DFT results

With r2SCAN+rVV10, we obtain for a TiN(100)/Li₃NbO₄(100) stack (remark: this method failed a lab check: work of separation) a W_sep of 2.24 J/m^2.
With r2SCAN+rVV10, we obtain for R3m MoS2(0001) on R-3c Ga2O3(0001) a W_sep of 0.443 J/m^2, a shortest nearest-neighbor distance across the interface of 2.80 Å and an interface dipole potential step ΔV of -0.476 eV.
Calculations on AlGeTe₃ in P3̄1m with r2SCAN+rVV10 yield a work of adhesion to Ag(111) (r2SCAN+rVV10) of 0.83 J/m^2.
With r2SCAN+rVV10, we obtain for a PtSi(011)/CsH(100) stack (remark: this method failed a lab check: work of separation) a W_sep of 1.02 J/m^2.
With r2SCAN+rVV10 with HSE06 band edges, we obtain for R-3 ZnTiO3(0001) on P63/mmc MoSe2(0001) a valence band offset E_v(film) − E_v(substrate) of -1.45 eV and a conduction band offset E_c(film) − E_c(substrate) of 1.91 eV.
With r2SCAN+rVV10 with HSE06 band edges, we obtain for the CaTiO₃(001)–Au(111) interface an electron Schottky barrier of 0.961 eV.
Calculations on a Nb(110)/Na₃As(0001) stack with r2SCAN+rVV10 yield a shortest nearest-neighbor distance across the interface of 2.61 Å and an interface dipole potential step ΔV of 2.64 eV.
Calculations on a MoSi₂/BeTe(110) stack with r²SCAN yield an interfacial energy σ of 2.09 J/m^2.